Simulation summary

- K2YbMgP2 (P-4m2): r2SCAN+rVV10 mh (∥ ab) 47 mₑ
- RhCaKH6 (F-43m, cubic): r²SCAN electron effective mass m* 0.60 mₑ
- ordered In0.75Al0.25Sb (I-42m, tetragonal): r2SCAN+rVV10 indium 5s occupation number per atom 1.1, band center ε_5s − E_VBM of occupied In states -5.90 eV, indium 5p occupation number per atom 1.8, aluminum 3p occupation number per atom 1.9, antimony 5s occupation number per atom 1.5, band center ε_5s − E_VBM of occupied Sb states -9.37 eV
- C14H20CuN4O12Zn (P-1): r2SCAN+rVV10 μ0M 0.025 T